Computed values

With r2SCAN+rVV10, we obtain for C4H6O7Sr (#4) a mean Bader basin volume (Sr) of 16.7 Å³, a mean Bader basin volume (H) of 3.4 Å³, a mean Bader basin volume (C) of 5.4 Å³ and a mean Bader basin volume (O) of 16.7 Å³.
Calculations on Cr3Si-type V3As with DFT (r2SCAN) yield a mean Bader basin volume (V) of 11.2 Å³ and a mean Bader basin volume (As) of 18.4 Å³.
Calculations on CeReH9 (#194) with DFT (r2SCAN) yield a mean Bader basin volume (Ce) of 20.5 Å³, a mean Bader basin volume (Re) of 13.4 Å³ and a mean Bader basin volume (H) of 6.6 Å³.
Calculations on Cu2SF (#74) with DFT (r2SCAN) yield a mean Bader basin volume (Cu) of 11.4 Å³, a mean Bader basin volume (S) of 19.8 Å³ and a mean Bader basin volume (F) of 12.8 Å³.
With DFT (r2SCAN), we obtain for MgMnGe (#129) a mean Bader basin volume (Mg) of 6.7 Å³, a mean Bader basin volume (Mn) of 14.6 Å³ and a mean Bader basin volume (Ge) of 31.4 Å³.
With DFT (r2SCAN), we obtain for Sc5Co4Al (#123) a mean Bader basin volume (Sc) of 11.1 Å³, a mean Bader basin volume (Co) of 20.9 Å³ and a mean Bader basin volume (Al) of 24.7 Å³.
Calculations on Nd2NCl2F (#72) with DFT (r2SCAN) yield a mean Bader basin volume (Nd) of 18.0 Å³, a mean Bader basin volume (N) of 14.2 Å³, a mean Bader basin volume (Cl) of 26.7 Å³ and a mean Bader basin volume (F) of 12.4 Å³.
Calculations on FrOH·H2O (#38) with DFT (r2SCAN) yield a mean Bader basin volume (Fr) of 39.6 Å³, a mean Bader basin volume (O) of 18.2 Å³ and a mean Bader basin volume (H) of 1.6 Å³.
With DFT (r2SCAN), we obtain for CoAl3 (#136) a mean Bader basin volume (Co) of 31.9 Å³ and a mean Bader basin volume (Al) of 9.3 Å³.
With r2SCAN+rVV10, we obtain for C13H14AgClN2O4S2 (#2) a mean Bader basin volume (Cl) of 5.5 Å³.
Calculations on Ni7GaAs2 (#139) with DFT (r2SCAN) yield a mean Bader basin volume (Ni) of 11.6 Å³, a mean Bader basin volume (Ga) of 11.3 Å³ and a mean Bader basin volume (As) of 15.3 Å³.
Calculations on YAgOS (#166) with DFT (r2SCAN) yield a mean Bader basin volume (Ag) of 18.1 Å³, a mean Bader basin volume (Y) of 13.3 Å³, a mean Bader basin volume (O) of 15.0 Å³ and a mean Bader basin volume (S) of 23.1 Å³.
With r2SCAN+U, we obtain for BaTi8O16 (C2/c) a mean Bader basin volume (Ba) of 26.6 Å³, a mean Bader basin volume (Ti) of 7.1 Å³ and a mean Bader basin volume (O) of 13.6 Å³.
Calculations on CeIrAl (#62) with DFT (r2SCAN) yield a mean Bader basin volume (Ce) of 19.3 Å³, a mean Bader basin volume (Ir) of 30.8 Å³ and a mean Bader basin volume (Al) of 9.0 Å³.
Calculations on Ni2PdPt9 (#123) with DFT (r2SCAN) yield a mean Bader basin volume (Ni) of 9.9 Å³, a mean Bader basin volume (Pd) of 13.5 Å³ and a mean Bader basin volume (Pt) of 15.8 Å³.
With DFT (r2SCAN), we obtain for V2RuIr (#63) a mean Bader basin volume (V) of 9.1 Å³, a mean Bader basin volume (Ru) of 16.6 Å³ and a mean Bader basin volume (Ir) of 19.5 Å³.
Calculations on SiAsPo3 (#148) with r2SCAN+rVV10 yield a mean Bader basin volume (As) of 22.9 Å³, a mean Bader basin volume (Si) of 19.4 Å³ and a mean Bader basin volume (Po) of 38.7 Å³.
Calculations on Sr(AsF3)(AsF6)2 (#19) with DFT (r2SCAN) yield a mean Bader basin volume (Sr) of 16.6 Å³, a mean Bader basin volume (As) of 9.3 Å³ and a mean Bader basin volume (F) of 15.5 Å³.
Calculations on Bi2CuPdO6 (#14) with r2SCAN+U yield a mean Bader basin volume (Bi) of 17.6 Å³, a mean Bader basin volume (Cu) of 9.5 Å³, a mean Bader basin volume (Pd) of 10.9 Å³ and a mean Bader basin volume (O) of 11.9 Å³.
Calculations on BiCuO(AsO4) (P-1) with r2SCAN+U yield a mean Bader basin volume (Bi) of 20.8 Å³, a mean Bader basin volume (Cu) of 9.6 Å³, a mean Bader basin volume (As) of 7.9 Å³ and a mean Bader basin volume (O) of 14.3 Å³.
With r2SCAN+rVV10, we obtain for CsNa2PS4 (I-42m) a mean Bader basin volume (Cs) of 36.2 Å³, a mean Bader basin volume (Na) of 10.9 Å³, a mean Bader basin volume (P) of 10.4 Å³ and a mean Bader basin volume (S) of 36.2 Å³.
With DFT (r2SCAN), we obtain for Y6C2O2N (#12) a mean Bader basin volume (Y) of 15.4 Å³, a mean Bader basin volume (C) of 19.2 Å³, a mean Bader basin volume (O) of 14.9 Å³ and a mean Bader basin volume (N) of 16.5 Å³.
Calculations on BaSrMnSe3 (#62) with r2SCAN+rVV10 yield a mean Bader basin volume (Ba) of 26.7 Å³, a mean Bader basin volume (Sr) of 20.0 Å³, a mean Bader basin volume (Mn) of 14.4 Å³ and a mean Bader basin volume (Se) of 36.4 Å³.
With DFT (r2SCAN), we obtain for Ti3Cu3N (Fd-3m) a mean Bader basin volume (Ti) of 10.3 Å³, a mean Bader basin volume (Cu) of 14.8 Å³ and a mean Bader basin volume (N) of 11.4 Å³.
With DFT (r2SCAN), we obtain for TiCuAu (#107) a mean Bader basin volume (Ti) of 10.2 Å³, a mean Bader basin volume (Cu) of 13.8 Å³ and a mean Bader basin volume (Au) of 21.1 Å³.
With DFT (r2SCAN), we obtain for chalcopyrite AgAlS2 a mean Bader basin volume (Ag) of 21.6 Å³, a mean Bader basin volume (Al) of 5.2 Å³ and a mean Bader basin volume (S) of 29.0 Å³.
With r2SCAN+U+rVV10, we obtain for ScVO2Br2 (Pmm2) a mean Bader basin volume (Sc) of 9.0 Å³, a mean Bader basin volume (V) of 9.1 Å³, a mean Bader basin volume (O) of 13.2 Å³ and a mean Bader basin volume (Br) of 35.0 Å³.
Calculations on SrAg2HfF8 (#47) with DFT (r2SCAN) yield a mean Bader basin volume (Ag) of 19.6 Å³, a mean Bader basin volume (Sr) of 16.2 Å³, a mean Bader basin volume (Hf) of 9.7 Å³ and a mean Bader basin volume (F) of 13.6 Å³.
With DFT (r2SCAN), we obtain for Cs2AgGaF6 (Fm-3m) a mean Bader basin volume (Cs) of 30.9 Å³, a mean Bader basin volume (Ag) of 19.1 Å³, a mean Bader basin volume (Ga) of 6.5 Å³ and a mean Bader basin volume (F) of 13.8 Å³.
With r2SCAN+rVV10, we obtain for Au3(AsF6)2F6 (#14) a mean Bader basin volume (Au) of 17.4 Å³, a mean Bader basin volume (As) of 5.2 Å³ and a mean Bader basin volume (F) of 13.6 Å³.
With DFT (r2SCAN), we obtain for KHAs2O6 (P21/c) a mean Bader basin volume (K) of 20.7 Å³, a mean Bader basin volume (H) of 1.6 Å³, a mean Bader basin volume (As) of 6.8 Å³ and a mean Bader basin volume (O) of 15.9 Å³.
Calculations on Mg14SiBi (Amm2) with DFT (r2SCAN) yield a mean Bader basin volume (Mg) of 16.7 Å³, a mean Bader basin volume (Si) of 40.6 Å³ and a mean Bader basin volume (Bi) of 46.6 Å³.